First-principles data

r2SCAN gives Cu substituting for Zn (next to 4 Ru and 8 Zn) in RuAg2Zn5 (C2/m) (1 in 20) a lattice constant a of 5.527 Å, a unit-cell parameter b of 5.522 Å, a lattice parameter c of 8.067 Å, an average distance from the dopant site to its 12 nearest neighbors of 2.656 Å and a per-atom volume change ΔV/V_0 of -0.291 %. r2SCAN gives the point defect Bi(V) in cubic CoV3 (Pm-3n) (1 in 24) a lattice constant a of 4.655 Å, an average distance from the dopant site to its 14 nearest neighbors of 2.788 Å and a per-atom volume change ΔV/V_0 of 2.578 %. LDA gives a neutral Te-on-Cu antisite in Cu2TeBr6 (R-3) (36-atom cell, from the pure elements) (remark: doubtful: it includes the strain energy of another functional's geometry) a defect formation energy of 1.82 eV. r2SCAN predicts that the (010) surface of In3Al2P3Sb2 (Cm) (4.2 Å film) has a valence band maximum below the vacuum level of 5.55 eV.